First-principles data

Formula  Space group  Functional  Result
KTlAgBr$_{6}$  C2, monoclinic  r2SCAN+rVV10  conduction-band effective mass 5.10 mₑ
C$_{12}$H$_{10}$Br$_{2}$CdN$_{4}$S$_{4}$  P2$_{1}$2$_{1}$2, orthorhombic  r2SCAN+rVV10  average QTAIM atomic volume of Cd 20.0 Å^3; average QTAIM atomic volume of C 10.4 Å^3; average QTAIM atomic volume of N 16.7 Å^3; average QTAIM atomic volume of H 4.8 Å^3; average QTAIM atomic volume of S 26.1 Å^3; average QTAIM atomic volume of Br 39.6 Å^3